β-Si3N4(0001) slab terminated by 6.0 NH2 and 6.0 NH per square nanometer of surface, N atom (in C4H12N2Sb; bonded to 2 C and Sb; one of 2 alike) of the adsorbed product of the step N-H* + Sb(NMe2)3 → N-Sb(NMe2)2* + HNMe2, coverage 0.67 per nm² by r2SCAN+rVV10 (remark: the product may have lower forms) -> N-C bond distance 1.45 Å, N-Sb bond distance 2.06 Å, z coordinate relative to the highest non-hydrogen atom of the slab without adsorbate 2.7 Å